NbPd$_6$Au$_5$ (space group Cmmm)
functional: r²SCAN
reflectance (450 nm): 62 %
reflectance (550 nm): 67 %
reflectance (633 nm): 68 %
reflectance (650 nm): 68 %

SrCa4Mg2 (space group Cmmm)
functional: r²SCAN
reflectance (450 nm): 58 %
reflectance (550 nm): 70 %
reflectance (633 nm): 77 %
reflectance (650 nm): 79 %

SrHg2 (space group Imma)
functional: r²SCAN
reflectance (450 nm): 50 %
reflectance (550 nm): 50 %
reflectance (633 nm): 64 %
reflectance (650 nm): 64 %

V$_3$Cr (space group R$\bar{3}$m)
functional: r²SCAN
reflectance (450 nm): 59 %
reflectance (550 nm): 58 %
reflectance (633 nm): 57 %
reflectance (650 nm): 57 %

ordered Mg$_2$In$_{2.5}$Al$_{0.5}$ (space group P4/mmm)
functional: r²SCAN
reflectance (450 nm): 86 %
reflectance (550 nm): 88 %
reflectance (633 nm): 87 %
reflectance (650 nm): 86 %

Hf$_6$RhSb$_2$ (space group P$\bar{6}$2m)
functional: r²SCAN
reflectance (450 nm): 49 %
reflectance (550 nm): 51 %
reflectance (633 nm): 57 %
reflectance (650 nm): 58 %

Ba4Ag2O (space group I4/mmm)
functional: r²SCAN
reflectance (450 nm): 36 %
reflectance (550 nm): 26 %
reflectance (633 nm): 47 %
reflectance (650 nm): 48 %

Er$_2$Ru$_3$Si$_5$ (space group Ibam)
functional: r²SCAN
reflectance (450 nm): 44 %
reflectance (550 nm): 43 %
reflectance (633 nm): 44 %
reflectance (650 nm): 45 %